| Formula | Functional | Calculated widest gap near the Fermi level [eV] | Calculated gap between filled and empty levels [eV] | measured |
|---|---|---|---|---|
| chalcopyrite AlCuSe$_2$ | DFT (LDA) | 0.807 | 0.807 | band gap = 2.7 eV |